Calculated properties

1. Zr3Te (space group I-4, no. 82), r2SCAN structure: LAK + Boltzmann transport with a constant relaxation time (remark: the same calculation in r2SCAN missed its lab check on Hall coefficients for a constant mean free path) low-field Hall coefficient R0 for H ∥ a at T = 295 K -0.752 ×10⁻¹⁰ m³/C, ordinary Hall coefficient R0 in the low-field limit (T = 295 K, H ∥ c, negative for electrons) 10.7 ×10⁻¹⁰ m³/C, ordinary ⟨RH⟩ (295 K, B → 0, orientation average) 3.07 ×10⁻¹⁰ m³/C
2. Sr3Ir4Sn4 (space group I-43m, no. 217), r2SCAN structure: PBEsol + Boltzmann transport with a constant relaxation time (remark: the same calculation in r2SCAN missed its lab check on Hall coefficients for a constant mean free path; the mean Hall coefficient's sign depends on the scattering that is assumed) ordinary RH (295 K, B → 0) -13.0 ×10⁻¹⁰ m³/C
3. NbPdSi (space group Pnma), r2SCAN structure, axes b < a < c: r2SCAN + Boltzmann transport with a constant relaxation time (remark: this method missed its lab check on Hall coefficients for a constant mean free path) low-field Hall coefficient R0 for H ∥ a at T = 295 K -4.10 ×10⁻¹⁰ m³/C, ordinary low-field Hall coefficient RH for B ∥ b at 295 K (negative for electrons) -6.34 ×10⁻¹⁰ m³/C, ordinary Hall coefficient R0 in the low-field limit (T = 295 K, H ∥ c, negative for electrons) -3.16 ×10⁻¹⁰ m³/C, ordinary ⟨RH⟩ (295 K, B → 0, orientation average) -4.54 ×10⁻¹⁰ m³/C
4. Li2LaTa2O7 (space group I4/mmm, no. 139), r2SCAN structure: r2SCAN+SOC + Boltzmann transport with a constant relaxation time (remark: the same calculation in r2SCAN missed its lab check on Hall coefficients for a constant mean free path; the mean Hall coefficient's sign depends on the scattering that is assumed; so anisotropic that a polycrystal's value can lie far from the mean; numerically unsure, as it hardly conducts in one direction) low-field Hall coefficient R0 for H ∥ a at T = 295 K 12.7 ×10⁻¹⁰ m³/C, ordinary Hall coefficient R0 in the low-field limit (T = 295 K, H ∥ c, negative for electrons) -9.03 ×10⁻¹⁰ m³/C, ordinary ⟨RH⟩ (295 K, B → 0, orientation average) 5.47 ×10⁻¹⁰ m³/C